Computed values

## Cu-Au-Sn compound Cu2AuSn (No. 225), lattice parameters set to Cu2CoSn values
r2SCAN results
remark: doubtful
density of states within about 0.2 eV of the Fermi energy: 0.197 states/eV per atom
mean Fermi velocity ⟨vF⟩: 13.32 10⁵ m/s

## barium ferroniobate (No. 123), +1% [100] uniaxial strain
CHGNet 0.3.0 (machine-learned potential) results
remark: not the ground state
V/N: 14.1 Å³/atom